a-InGaZnO₄ (low density, 5.53 g/cc), O atom (bonded to 1 In, 2 Ga and 1 Zn; 3.96 Å from the defect) at interstitial H (charge -1; as a hydroxyl; nearest metals In at 2.5 Å, Ga at 2.6 Å, In at 2.8 Å, In at 2.8 Å and Zn at 2.9 Å) / HSE06 on r²SCAN geometries (remark: such values missed their lab check; a learned potential made the glass; it may ionize in a larger cell; metals trap two of the electrons, and in HSE06 such forms are almost never as stable as charge +1) / NQCC C_Q for ¹⁷O: 1.43 MHz